DFT results

| Crystal | Space group | System | Theory | Result |
|---|---|---|---|---|
| NaCuSe | P6$_{3}$/mmc | gap: HSE06, wavelength: 808, thickness: 500 | r2SCAN with independent particles and HSE06's gap | variation of the optical absorption onset with polarisation 2.69 eV; α at λ = 808 nm 5.37 per μm; photovoltaic efficiency limit for an absorber thickness of 500 nm 33.0 %; independent-particle electronic dielectric constant 6.70 |
| Ba$_{2}$AlH$_{7}$ | C2/c | gap: G0W0, wavelength: 589, thickness: 500 | r2SCAN with independent particles and G0W0's gap | variation of the optical absorption onset with polarisation 0.05 eV; α at λ = 589 nm 0.00 per μm; photovoltaic efficiency limit for an absorber thickness of 500 nm 0.0 %; independent-particle electronic dielectric constant 3.52; reciprocal dispersive power 28.6 |
| Ba3TaVO8 | P-3 | gap: HSE06, wavelength: 589, thickness: 500 | r2SCAN with independent particles and HSE06's gap | variation of the optical absorption onset with polarisation 0.04 eV; α at λ = 589 nm 0.00 per μm; photovoltaic efficiency limit for an absorber thickness of 500 nm 0.0 %; independent-particle electronic dielectric constant 4.01; reciprocal dispersive power 32.3 |
| Al4BiSe5 | Pmm2 | gap: HSE06, wavelength: 589, thickness: 500 | r2SCAN+rVV10 with independent particles and HSE06's gap | variation of the optical absorption onset with polarisation 0.35 eV; α at λ = 589 nm 0.00 per μm; photovoltaic efficiency limit for an absorber thickness of 500 nm 11.5 %; independent-particle electronic dielectric constant 6.78 |
| BaHfN$_{2}$ | P4/nmm | gap: HSE06, wavelength: 450, thickness: 500 | r2SCAN with independent particles and HSE06's gap | variation of the optical absorption onset with polarisation 0.49 eV; α at λ = 450 nm 5.91 per μm; photovoltaic efficiency limit for an absorber thickness of 500 nm 15.3 %; independent-particle electronic dielectric constant 6.19 |
| Cs$_{2}$NaInH$_{6}$ | Fm$\bar{3}$m | gap: G0W0, wavelength: 589, thickness: 500 | r2SCAN with independent particles and G0W0's gap | variation of the optical absorption onset with polarisation 0.00 eV; α at λ = 589 nm 0.00 per μm; independent-particle electronic dielectric constant 3.30; reciprocal dispersive power 27.7 |
| ordered Cs$_{0.625}$Na$_{0.375}$Br | Pmmm | gap: G0W0, wavelength: 589, thickness: 500 | r2SCAN+rVV10 with independent particles and G0W0's gap | variation of the optical absorption onset with polarisation 0.25 eV; α at λ = 589 nm 0.00 per μm; independent-particle electronic dielectric constant 2.53; reciprocal dispersive power 54.5 |
| ordered K$_{2.5}$Na$_{0.5}$P | P$\bar{6}$m2 | gap: G0W0, wavelength: 589, thickness: 500 | r2SCAN+rVV10 with independent particles and G0W0's gap | variation of the optical absorption onset with polarisation 0.10 eV; α at λ = 589 nm 9.90 per μm; photovoltaic efficiency limit for an absorber thickness of 500 nm 23.0 %; independent-particle electronic dielectric constant 5.68 |
| Fe3O4 | I41/amd | gap: HSE06, wavelength: 589, thickness: 500 | r2SCAN+U with independent particles and HSE06's gap | variation of the optical absorption onset with polarisation 0.04 eV; α at λ = 589 nm 0.15 per μm; photovoltaic efficiency limit for an absorber thickness of 500 nm 2.4 %; independent-particle electronic dielectric constant 5.10 |
| ZnNH | Cc | gap: G0W0, wavelength: 589, thickness: 500 | r2SCAN with independent particles and G0W0's gap | variation of the optical absorption onset with polarisation 0.96 eV; α at λ = 589 nm 0.00 per μm; photovoltaic efficiency limit for an absorber thickness of 500 nm 11.4 %; independent-particle electronic dielectric constant 4.13 |
| NaGeCl$_{3}$ | R$\bar{3}$ | gap: G0W0, wavelength: 589, thickness: 500 | r2SCAN+rVV10 with independent particles and G0W0's gap | variation of the optical absorption onset with polarisation 0.35 eV; α at λ = 589 nm 0.00 per μm; independent-particle electronic dielectric constant 3.10; reciprocal dispersive power 36.3 |
| Cs$_{2}$P$_{3}$ | Fmmm | gap: HSE06, wavelength: 589, thickness: 500 | r2SCAN with independent particles and HSE06's gap | variation of the optical absorption onset with polarisation 0.26 eV; α at λ = 589 nm 20.40 per μm; photovoltaic efficiency limit for an absorber thickness of 500 nm 19.7 %; independent-particle electronic dielectric constant 5.91 |
| ordered ZrI$_{0.5}$Br$_{1.5}$ | P3m1 | gap: HSE06, wavelength: 589, thickness: 500 | r2SCAN+rVV10 with independent particles and HSE06's gap | variation of the optical absorption onset with polarisation 0.18 eV; α at λ = 589 nm 34.59 per μm; photovoltaic efficiency limit for an absorber thickness of 500 nm 8.7 %; independent-particle electronic dielectric constant 9.68 |
| Pb$_{2}$Hg$_{4}$CdF$_{10}$ | I4/mmm | gap: HSE06, wavelength: 589, thickness: 500 | r2SCAN with independent particles and HSE06's gap | variation of the optical absorption onset with polarisation 0.65 eV; α at λ = 589 nm 0.00 per μm; photovoltaic efficiency limit for an absorber thickness of 500 nm 0.1 %; independent-particle electronic dielectric constant 3.82; reciprocal dispersive power 19.7 |
| ordered Cs$_{0.5}$Rb$_{0.5}$H | R$\bar{3}$m | gap: HSE06, wavelength: 589, thickness: 500 | r2SCAN+rVV10 with independent particles and HSE06's gap | variation of the optical absorption onset with polarisation 0.02 eV; α at λ = 589 nm 0.00 per μm; independent-particle electronic dielectric constant 2.77; reciprocal dispersive power 15.3 |
| LiVO$_{2}$ | I4$_{1}$/amd | gap: HSE06, wavelength: 589, thickness: 500 | r2SCAN+U with independent particles and HSE06's gap | variation of the optical absorption onset with polarisation 0.02 eV; α at λ = 589 nm 0.00 per μm; photovoltaic efficiency limit for an absorber thickness of 500 nm 5.5 %; independent-particle electronic dielectric constant 4.66; reciprocal dispersive power 6.6 |